* TaNiGa (F-43m), neutral Ta-on-Ga antisite, 24-atom cell: PBEsol (remark: doubtful: the moment doesn't fit the electron count, so bands are partly filled on this k-mesh) calculated energy of the lowest unoccupied state relative to the highest occupied state 0.000 eV
* HgZn₂Se₃ (Cc, No. 9): Stillinger-Weber (force field) B_0 61 GPa
* Ba₃SrO₈ (Fmmm, No. 69): r²SCAN (remark: doubtful) harmonic mean of the directional hole effective masses 1.079 m0
* Sn3SiGe4 (Cm), neutral Ge vacancy (site 1 of 8), 48-atom cell, from the pure elements: r²SCAN+SOC (remark: doubtful: it includes the strain energy of another functional's geometry) E_f 2.8 eV